formula  symmetry  case  functional  remark  result
the reaction Cu(dmap)2* → Cu(dmap)* + dmap* on Al-terminated θ-CuAl2(001) precovered with 15.9 Al per nm²  -  1.83 nm² cell, dmap: 1-dimethylamino-2-propoxide  RPBE//rev-vdW-DF2  the surface itself rearranges; the clean surface was searched harder than the layer; it binds differently on the clean surface; the clean surface's value is doubtful  transition-state energy relative to that on the clean surface, both referenced to the gas phase 0.26 eV
monoclinic HfO2  P21/c  B on Hf's site, charge +3, B relaxed off the site, like an interstitial beside a vacancy, no free-carrier scattering, 1e20 defects/cm³, averaged over directions  r2SCAN + T-matrix and Boltzmann transport  this method missed its lab check on dopants that give free carriers; the defect's scattering is probably a little low; the host's anharmonic force constants fit less well than usual  lattice thermal conductivity κL at 300 K for a boundary mean free path of 20 nm 4.17 W m-1 K-1; lattice thermal conductivity κL at 300 K for a boundary mean free path of 100 nm 5.90 W m-1 K-1; lattice thermal conductivity κL at 300 K for a boundary mean free path of 1000 nm 7.97 W m-1 K-1
chlorine-passivated Si(100)-2×1 surface with one chlorine atom on each dimer atom  -  etch step (*Si)2SnCl2 + Cl2(g) → (*Si)SnCl3 + *SiCl (Cl2 breaking the Sn-Si back bond; once the site has reacted with 1 Cl2; Sn in place of the reacting Si atom), 1.18 nm² cell  r2SCAN+rVV10  not checked against measurements; includes the strain of a crowded layer  adsorption energy ΔE_ads of the unreacted species (more negative = more strongly bound) -0.26 eV
(001)-oriented polar orthorhombic ZrO2 (space group Pca2_1) between short-circuited titanium-terminated TiN(111) electrodes  -  8 cation planes thick, rock-salt TiN strained to fit the film, abrupt single-domain model, polarization counted from cubic fluorite, with 1/2 O added and 1/2 H added for each outermost cation at its top interface, polarized toward the top interface  PBEsol on r2SCAN+rVV10 geometries  not checked against measurements; a band edge is near the Fermi level in r2SCAN+rVV10, so carriers may spill into the film in the reference capacitor; electrons in the film probably pin an interface's barrier in the reference capacitor  change in the top electron barrier on going from the stoichiometric to the off-stoichiometric interface 0.33 eV
α-cristobalite SiO2(101) with 2.4 OSiMe3 and 2.4 OH per nm²  -  reaction O-H* + InMe3 → O-InMe2* + CH4 (first ligand exchange), 1.63 nm² cell  transition-state theory on HSE06-D3(BJ)//r2SCAN+rVV10  r2SCAN+rVV10 missed its lab check on barriers  log10(r/s⁻¹) per free site from the gas at 1 Torr and 100 °C -1.6; log10(r/s⁻¹) per free site from the gas at 1 Torr and 200 °C -1.4; log10(r/s⁻¹) per free site from the gas at 1 Torr and 300 °C -1.3; log10(r/s⁻¹) per free site from the gas at 1 Torr and 400 °C -1.2; log10(k/s⁻¹) from the adsorbed state at 100 °C 3.6; log10(k/s⁻¹) from the adsorbed state at 200 °C 5.4
the reaction HCHO* → HCO* + H* on Ru(0001) precovered with 1.3 hfac per nm²  -  1.59 nm² cell, hfac: hexafluoroacetylacetonate  harmonic transition-state theory on r2SCAN+rVV10//rev-vdW-DF2  the same calculation in rev-vdW-DF2 missed its lab check on clean surfaces' barriers  log10 k_fwd (s⁻¹) at 200 °C 13.0; log10 k_fwd (s⁻¹) at 300 °C 13.1; log10 k_fwd (s⁻¹) at 400 °C 13.1; log10 of the reverse rate coefficient in s⁻¹ per surface site at 300 °C, for unit coverages of the reacting species 7.6
wurtzite aluminium nitride  -  C–vacancy complex (CN–VAl), net spin 0 μB at charge -2 and 1 μB at charge -3, in a metastable form at charge -2  HSE06  the pair isn't bound at some charges  (−2/−3) CTL above the VBM 3.10 eV; (−2/−3) CTL below the CBM 2.50 eV
ordered In0.5Al0.5P  P-4m2, No. 115  Ti replacing Al (TiAl)  DD-RSH-CAM  this method missed its lab check on levels  emission linewidth at 300 K for hole capture by the -1 charge state 0.24 eV
H2 on Ir(111) with 7.8 preadsorbed Cl atoms per nm²  -  1.03 nm² cell  rev-vdW-DF2  the search may have missed a lower arrangement of the layer  net Bader charge of the adsorbate 0.12 e; adsorbate-induced work function change 0.00 eV; wavenumber of the stiffest harmonic adsorbate mode 2349 cm-1
amorphous gallium-zinc oxide (2:1 Ga:Zn)  -  Zn atom (bonded to 3 O and 1 H; to 5 O without the defect; 1.91 Å from the defect) at an O vacancy holding one H (charge +1; as H on metal; the missing O was bonded to 2 Ga and 2 Zn; nearest metals Ga at 2.2 Å, Zn at 2.4 Å, Ga at 2.4 Å, Zn at 2.6 Å and Ga at 3.5 Å)  HSE06 on r2SCAN geometries  such values missed their lab check; a learned potential made the glass  ⁶⁷Zn NQCC (C_Q) 28.7 MHz
amorphous mixed oxide of indium, gallium and zinc in the atomic proportions 1:4:1  -  O atom (bonded to 3 Ga; 3.74 Å from the defect) at an O vacancy (charge 0; the missing O was bonded to 3 In and 1 Ga; nearest metals Ga at 1.6 Å, In at 1.8 Å, In at 2.6 Å, In at 2.7 Å and Ga at 3.2 Å)  r2SCAN  such values missed their lab check; a learned potential made the glass  nuclear quadrupole coupling constant C_Q of ¹⁷O 4.09 MHz; electric-field-gradient (EFG) asymmetry η 0.57
zirconium(III) nitride (ZrN)  Fm-3m, No. 225  in tension along [111], other stresses relaxed  r2SCAN  -  true stress σ at a tensile strain of 1% 3.28 GPa; true stress σ at a tensile strain of 2.5% 8.22 GPa; true stress σ at a tensile strain of 5% 16.3 GPa; true stress σ at a tensile strain of 7.5% 24.4 GPa; true stress σ at a tensile strain of 10% 32.4 GPa; true stress σ at a tensile strain of 12.5% 40.1 GPa
amorphous gallium-zinc oxide (1:1 Ga:Zn)  -  O atom (neighbours Ga at 1.77 Å (which has 4 O), Zn at 1.93 Å (4 O), Zn at 2.06 Å (4 O)), defect-free, quenched sample 2, 1 eV broadening, energy scale calibrated to ZnO's measured peak  r2SCAN with half a core hole  not checked against measurements; a learned potential made the glass  maximum cross-section σ_max of the 1st of 3 O K-edge absorption peaks 0.99 Mb; cross section at the 2nd of 3 maxima in the O K-edge NEXAFS 1.07 Mb; σ_peak (O K-edge XAS, peak 3 of 3) 0.56 Mb
rearranged form of amorphous Si3N4 with F and NH  -  one impact of a neutral 5 eV H atom, incident along the normal, aimed at a point 0.1 Å from the highest Si atom, on a line that passes 0.69 Å from F 0.6 Å above the top and 0.10 Å from Si 0.8 Å below the top, slab at 0 K, depths below the host's highest atom, negative above it  r2SCAN molecular dynamics  the total energy wasn't well conserved; one trajectory, not a mean; a learned potential made the glass  kinetic energy of the target slab 14.6 fs into the simulation 0.36 eV; kinetic energy of the target slab 16.9 fs into the simulation 0.34 eV; kinetic energy of the target slab 24.1 fs into the simulation 0.60 eV; kinetic energy of the target slab 26.4 fs into the simulation 1.02 eV; kinetic energy of the target slab 36.7 fs into the simulation 0.72 eV; kinetic energy of the target slab 44.1 fs into the simulation 0.78 eV
amorphous mixed oxide of indium, gallium and zinc in the atomic proportions 2:1:2  -  In atom (neighbours O at 2.11, 2.15, 2.23, 2.23, 2.29 and 2.36 Å; nearest metal Ga at 3.15 Å; 3.82 Å from the defect) at an O vacancy (charge +2; the missing O was bonded to 1 In, 1 Ga and 1 Zn; nearest metals Ga at 1.9 Å, Zn at 2.0 Å, In at 2.6 Å, Ga at 3.3 Å and Ga at 3.3 Å)  r2SCAN  such values missed their lab check, which had only other elements; a learned potential made the glass; includes a lasting rearrangement of the glass  ¹¹⁵In quadrupole coupling C_Q (eQV_zz/h) -135 MHz; electric-field-gradient (EFG) asymmetry η 0.66
theta-aluminium oxide  C2/m, No. 12  F–N complex (FO–NO), charge -1, spin 1/2, on the O site with 3 Al at a mean 1.83 Å and the O site with 4 Al at a mean 1.93 Å, about C1 symmetry, nucleus: N with 4 Al at 1.81 to 1.91 Å, part of the defect, 4.23 Å from the atom with the most spin  r2SCAN on HSE06 geometries  this charge is never the stable one  ¹⁴N quadrupole coupling constant e²qQ/h -0.59 MHz; spin density integrated over the atom's Voronoi cell 0.002 electrons
MgO  Fm-3m  Al on Mg's site next to N on O's site, charge +1, spin 1/2, about C2v symmetry, nucleus: O with 6 Mg at 2.10 to 2.14 Å, 2.93 Å from the atom with the most spin, mean of 2 alike  HSE06  -  principal component of A(¹⁷O) with the smallest absolute value -3.34 MHz; ¹⁷O HFC principal value Aii (second largest in magnitude) -3.35 MHz; oxygen-17 hyperfine interaction tensor eigenvalue farthest from zero -26.3 MHz; core contribution to the ¹⁷O Fermi contact term 6.23 MHz
ZnInGaO4  R3m  Ag on In's site, ordered model, neutral, 2 unpaired electrons, 1e20 defects/cm³, averaged over directions  r2SCAN + T-matrix and Boltzmann transport  this method missed its lab check; leaves out scattering by the defect's spin or reorientation; the change in the bonds probably reaches beyond the atoms calculated; the real, disordered material conducts heat much less well  κL (300 K, defect mass perturbation only) 24.0 W m-1 K-1; phonon thermal conductivity at 300 K with defect-induced force-constant changes but no mass difference 22.9 W m-1 K-1
HfO2/SiO2 (IL)/Si(001)  -  Si atom (bonded to 1 O at 1.68 Å and 3 Si at 2.39 to 2.49 Å; 1.3 Å from the defect's centre; 0.3 Å into the Si from the Si/SiO2 interface at the channel's upper face) at an O vacancy (charge 0; 0.1 Å into the amorphous SiO2 from the Si/SiO2 interface at the channel's upper face) in a stack  HSE06 ΔSCF  atoms' shifts narrowly missed their lab check; one small model of the interface; the frozen core made Si's shifts 12% too large in test molecules  ΔEB(Si 2p) referenced to the mean EB inside the Si without the defect 1.37 eV
surface reaction Pt(CH3)2(CO)_ads → Pt(CH3)2_ads + CO_ads over Pt(111)  -  -  harmonic transition-state theory on optB88-vdW//rev-vdW-DF2  the same calculation in rev-vdW-DF2 missed its lab check on barriers  log10 k_fwd (s⁻¹) at 200 °C 10.1; log10 k_fwd (s⁻¹) at 300 °C 10.5; log10 k_fwd (s⁻¹) at 400 °C 10.9; log10 of the reverse rate coefficient in s⁻¹ per surface site at 300 °C, for unit coverages of the reacting species 7.9
bare Co(0001)  -  ordered monolayer of the carboxylic acid C8H8O2 (R-COOH → RCOO* + ½ H2, R = benzyl), 3.81 molecules per nm², 2 per cell  rev-vdW-DF2  this kind of calculation missed its lab check; such tilts were far too large  average tail tilt angle from the surface normal 67 deg
Ge dangling bond backed by two Si and one Ge near the interface of SiO2 on relaxed Si0.5Ge0.5(001)  -  0.9 Å into the Si0.5Ge0.5 from interface 1, total charge 0, reaction: Ge-H + H′2 → Ge-H′ + HH′  r2SCAN + transition-state theory with a kT/h prefactor  one path at one site in one model; HSE06 and r2SCAN have different tops; the same calculation in HSE06 missed its lab check  log10 of the forward rate constant (s⁻¹) from the ZPE-corrected barrier at 125 °C -29.6; log10 of the forward rate constant (s⁻¹) from the ZPE-corrected barrier at 400 °C -12.0; log10(k_reverse [s⁻¹]) at 125 °C, incl. ZPE -29.6; log10(k_reverse [s⁻¹]) at 400 °C, incl. ZPE -12.0
unmodified NiAl (110) surface  -  ordered monolayer of the phosphonic acid C8H19O3P (R-PO(OH)2 → RPO3H* + ½ H2, R = octyl), 4.33 molecules per nm², 1 per cell  optB88-vdW on rev-vdW-DF2 geometries  this kind of calculation missed its lab check; such changes were mostly too negative; noisy by about 0.05 eV  work function shift relative to the uncoated surface -1.90 eV
clean m-ZrO2(-111)  -  surface Zr atom (bonded to 6 O, and to Br of the adsorbate; 1.3 Å below the adsorbate-free surface's top heavy atom; one of 3 alike) beside reacted SiBr4 (split into Br3Si (on O and Zr) and Br (on Zr)), coverage 0.75 per nm²  r2SCAN+rVV10  other products may be lower  smallest bond length d(Zr–O) 2.08 Å; d_max(Zr–O) 2.23 Å; surface–adsorbate Zr–Br bond length 2.74 Å